Task: estimate the DFT (PBEsol) result for Ru-site Au in TiRuNiAl [Pmmm, orthorhombic] (substituted fraction x = 1/8).
Answer: DOS near EF (about ±0.4 eV) 0.705 states/eV per atom

Q: What does HISS give for Ga-site Pb in L21 ScPd₂Ga (dopant: Pb, 12.5%)?
A: The DOS near EF (about ±0.4 eV) is 0.355 states/eV per atom.

Task: estimate the rVV10 result for Pd5AgAu2 [Cmmm].
Answer: DOS near EF (about ±0.4 eV) 1.178 states/eV per atom

Q: What does SG4 give for Ir3Rh15Al17Ga [Cm]?
A: The DOS near EF (about ±0.4 eV) is 0.350 states/eV per atom.

Task: estimate the DFT-LDA result for Pt-site Cu in Sc₄PtAu₂Zn [R3̄m, rhombohedral] (substituted fraction x = 1/4).
Answer: DOS near EF (about ±0.4 eV) 0.810 states/eV per atom

Task: estimate the HISS result for a neutral Sc vacancy (5-fold site) in Sc5Fe2Cu [Fmmm] (32-atom cell).
Answer: DOS near EF (about ±0.4 eV) 0.576 states/eV per atom, spin polarization near EF -4.16 %, net spin magnetic moment per cell 9.038 μB and largest local magnetic moment (spin contribution) 2.877 μB

Task: estimate the AM05 result for a neutral vacant Pd site (8-fold site) in Pd₄CuAl₃ [P4/mmm, tetragonal] (calculated in a cell of 32 atoms).
Answer: DOS near EF (about ±0.4 eV) 0.341 states/eV per atom

Q: What does r2SCAN+SOC give for Hf-site Ti (site 2 of 2) in Hf₃Ta₂NbC₆ [P3̄m1, trigonal] (substituted fraction x = 1/9)?
A: The DOS near EF (about ±0.4 eV) is 0.268 states/eV per atom.

Task: estimate the r2SCAN meta-GGA result for a neutral Sn vacancy in Sc2Zn2Sn [P4/mbm] (30-atom cell).
Answer: DOS near EF (about ±0.4 eV) 0.535 states/eV per atom

Task: estimate the vdW-DF-cx result for Al-site Si in Hf₂Al [I4/mcm, tetragonal] (dopant: Si, 12.5%).
Answer: DOS near EF (about ±0.4 eV) 1.034 states/eV per atom

Q: What does AM05 give for TiMo₂Al₂ [P4/mbm, tetragonal]?
A: The DOS near EF (about ±0.4 eV) is 0.449 states/eV per atom.

Q: What does rVV10 give for neutral O in an interstitial position in PdNb₂S₂Se₄ [C2/m, monoclinic] (calculated in a cell of 27 atoms)?
A: The DOS near EF (about ±0.4 eV) is 0.215 states/eV per atom.